Calculated properties

* orthorhombic Al1 Ga1 N3 Sc1 [Cmmm]: DFT-PBE directional harmonic mean hole mass ⟨1/m_h*⟩⁻¹ 0.357 m_e, energy relative to the ordered I4mm structure 33.28 meV per atom